{"formula": "Ge2Bi2S5", "sg": "P3m1", "case": "ordered P3m1 structure with 43% unlike-atom pairs", "xc": "LDA", "remark": "doubtful: it includes the strain energy of another functional's geometry", "energy relative to the P-3m1 order with 29% unlike pairs [meV/atom]": 29.45}
{"formula": "Ge2Sb2Se5", "sg": "P-3m1", "case": "ordered P-3m1 structure with 43% unlike-atom pairs", "xc": "rev-vdW-DF2", "energy relative to the P-3m1 order with 29% unlike pairs [meV/atom]": 14.68}
{"formula": "Sn2In2Te5", "sg": "P3m1", "case": "P3m1 order with 36% unlike pairs", "xc": "LDA", "remark": "doubtful: it includes the strain energy of another functional's geometry", "energy relative to the P-3m1 order with 29% unlike pairs [meV/atom]": -3.057}